C₇H₆ClN₅Zn [Cc, No. 9]; r²SCAN+rVV10; Vzz at the Zn nucleus -1.24 ×10²¹ V/m²; quadrupole asymmetry parameter for zinc 0.26; abs(CQ) for Zn 3.65 MHz; highest-frequency Zn NQR line 1.08 MHz; Vzz at the Cl nucleus 11.9 ×10²¹ V/m²; quadrupole asymmetry parameter for chlorine 0.13
Ga₂Pd₉Sr [I4₁/amd, No. 141]; r²SCAN; Vzz at the Sr nucleus -0.24 ×10²¹ V/m²; quadrupole asymmetry parameter for strontium 0.00; abs(CQ) for Sr 1.75 MHz; highest-frequency Sr NQR line 0.291 MHz; Vzz at the Ga nucleus 5.22 ×10²¹ V/m²; quadrupole asymmetry parameter for gallium 0.11
RbMgAsS3 [P21/m]; r²SCAN+rVV10; Vzz at the Rb nucleus -4.29 ×10²¹ V/m²; quadrupole asymmetry parameter for rubidium 0.16; abs(CQ) for Rb 13.9 MHz; highest-frequency Rb NQR line 6.96 MHz; Vzz at the As nucleus -16.4 ×10²¹ V/m²; quadrupole asymmetry parameter for arsenic 0.05
S₂SrY [R-3m, No. 166]; r²SCAN; Vzz at the S nucleus -0.16 ×10²¹ V/m²; quadrupole asymmetry parameter for sulfur 0.00; abs(CQ) for S 0.267 MHz; highest-frequency S NQR line 0.134 MHz
CrGeON [P4/nmm]; r²SCAN+rVV10; Vzz at the N nucleus -0.66 ×10²¹ V/m²; quadrupole asymmetry parameter for nitrogen 0.00; abs(CQ) for N 0.326 MHz; highest-frequency N NQR line 0.244 MHz
C₁₃H₁₆Cl₂N₄O₄S [P-1, No. 2]; r²SCAN+rVV10; Vzz at the S nucleus 5.48 ×10²¹ V/m²; quadrupole asymmetry parameter for sulfur 0.28; abs(CQ) for S 9.19 MHz; highest-frequency S NQR line 4.65 MHz
BaPd₂S₄Sn [I-42m, No. 121]; r²SCAN; Vzz at the S nucleus -14.5 ×10²¹ V/m²; quadrupole asymmetry parameter for sulfur 0.42; abs(CQ) for S 24.3 MHz; highest-frequency S NQR line 12.5 MHz
RbTbIn2I6 [R3]; r²SCAN+rVV10; Vzz at the Rb nucleus 1.99 ×10²¹ V/m²; quadrupole asymmetry parameter for rubidium 0.00; abs(CQ) for Rb 6.44 MHz; highest-frequency Rb NQR line 3.22 MHz
CrMoTa₂ [P4/mmm, No. 123]; r²SCAN; Vzz at the Mo nucleus 0.27 ×10²¹ V/m²; quadrupole asymmetry parameter for molybdenum 0.00; abs(CQ) for Mo 0.144 MHz; highest-frequency Mo NQR line 0.043 MHz; Vzz at the Cr nucleus -1.04 ×10²¹ V/m²; quadrupole asymmetry parameter for chromium 0.00
F₂Fe₂HO₃P [Pnma, No. 62]; r²SCAN+U; Vzz at the P nucleus -2.88 ×10²¹ V/m²; quadrupole asymmetry parameter for phosphorus 0.12; Vzz at the F nucleus -6.34 ×10²¹ V/m²; quadrupole asymmetry parameter for fluorine 0.46
Mg3InBi [Cmcm]; r²SCAN+rVV10; Vzz at the In nucleus -4.43 ×10²¹ V/m²; quadrupole asymmetry parameter for indium 0.96; abs(CQ) for In 82.7 MHz; highest-frequency In NQR line 12.7 MHz; Vzz at the Bi nucleus 27.7 ×10²¹ V/m²; quadrupole asymmetry parameter for bismuth 0.33
CeNiP2 [I-4m2]; r²SCAN; Vzz at the Ni nucleus 1.45 ×10²¹ V/m²; quadrupole asymmetry parameter for nickel 0.00; abs(CQ) for Ni 5.69 MHz; highest-frequency Ni NQR line 2.84 MHz; Vzz at the P nucleus 7.79 ×10²¹ V/m²; quadrupole asymmetry parameter for phosphorus 0.20